Calculated properties

Q: What does r2SCAN meta-GGA give for the (100) surface of ZrMoO5 (C2/c)?
A: The surface energy is 0.49 J/m².

Task: estimate the r2SCAN meta-GGA result for hexagonal SrMnO$_{3}$ (10$\bar{1}$0) (P6$_{3}$/mmc, No. 194).
Answer: surface energy 1.09 J/m²

Q: What does r2SCAN meta-GGA give for LiMg$_{5}$Ti$_{12}$O$_{30}$ (101) (Amm2, No. 38)?
A: The surface energy is 1.02 J/m².

Q: What does r2SCAN+rVV10 give for the (01-15) surface of Cs4AsO3 (R-3m)?
A: The surface energy is 0.20 J/m².